First-principles data

Compound  Symmetry  Theory  Result
Ca$_2$PdGa$_{10}$  I4/mmm, no. 139  r²SCAN  V$_{zz}$ at the Ca nucleus 1.16 ×10²¹ V/m²; EFG asymmetry parameter η at the Ca site 0.00; magnitude of the Ca quadrupole coupling constant 1.14 MHz; highest nuclear quadrupole resonance frequency of calcium 0.245 MHz
Hf$_3$Co$_2$Zn  P4/mmm, no. 123  r²SCAN  mean atomic volume 16.5 Å^3/atom
DyRu4B4  I41/acd  r²SCAN  shear elastic modulus 116 GPa; Young's modulus 303 GPa; Poisson's coefficient ν 0.31; mass density 9.77 g/cm3; hydrostatic bulk modulus 259 GPa; universal elastic anisotropy index 0.07
ν-DyBO$_3$  -  r²SCAN  stiffness coefficient c$_{11}$ 280 GPa; stiffness coefficient c$_{12}$ 97.5 GPa; stiffness coefficient c$_{13}$ 85.4 GPa; stiffness coefficient c$_{22}$ 252 GPa; stiffness coefficient c$_{23}$ 56.9 GPa; stiffness coefficient c$_{33}$ 275 GPa
Fe3InSnS2  R-3m  r²SCAN  intensity reflection coefficient at 450 nm 41 %; intensity reflection coefficient at 550 nm 41 %; intensity reflection coefficient at 633 nm 45 %; intensity reflection coefficient at 650 nm 46 %
NaMoO$_2$(AsO$_4$)  Pca2$_1$, no. 29  HSE06  calculated lowest direct bandgap 4.34 eV; bandgap calculated with spin–orbit coupling (SOC) 4.21 eV
MgAg$_8$Al$_2$  C2/m, no. 12  r²SCAN  orbital-resolved DOS at E$_F$ for Ag 4d (eV⁻¹ per Ag atom) 0.040; orbital-resolved DOS at E$_F$ for Al 3p (eV⁻¹ per Al atom) 0.46
C$_{16}$H$_{16}$S$_2$  P2$_1$/c, no. 14  r2SCAN with spin–orbit coupling  VB spin splitting 0.00 meV; valence-band spin-splitting strength α$_v$ 0.00 eV Å; CB spin splitting 0.00 meV; spin-splitting coefficient α$_{CB}$ 0.00 eV Å
GaTaOBr4  C2  r2SCAN+rVV10  formation energy from the elements -1.33 eV/atom
Pd$_2$PtCu$_5$  I4/mmm, no. 139  r²SCAN  average interband dielectric loss factor ε″ over the 800–2500 nm band 47
AgTe$_2$Se$_3$  I4/mmm, no. 139  r2SCAN+rVV10  Ag 4d orbital occupancy per atom 9.8; barycentre of the filled part of the Ag 4d band referenced to the Fermi energy -4.05 eV; Te 5s orbital occupancy per atom 1.9; barycentre of the filled part of the Te 5s band referenced to the Fermi energy -11.44 eV; Te 5p orbital occupancy per atom 3.8; barycentre of the filled part of the Te 5p band referenced to the Fermi energy -3.38 eV
RbLa2Ti2NbO10  P4mm  HSE06  calculated band gap E$_g$ 3.33 eV
Ce$_4$Y$_2$O$_{11}$  P-4m2, no. 115  r²SCAN  energy offset between the first and second valence bands 0.03 eV
Hf$_3$Ir$_2$Zn  P4/mmm, no. 123  r²SCAN  mean Bader charge on hafnium atoms 1.58 e; mean Bader charge on iridium atoms -1.90 e; mean Bader charge on zinc atoms -0.96 e
BaPt$_2$Bi$_2$  I4/mmm, no. 139  r2SCAN+rVV10  shortest Pt–Pt distance 2.69 Å; shortest Pt–Bi distance 2.80 Å; shortest Ba–Bi distance 3.63 Å
Tl$_2$CaNiF$_6$  Fm-3m, no. 225  HSE06  calculated band gap E$_g$ 5.23 eV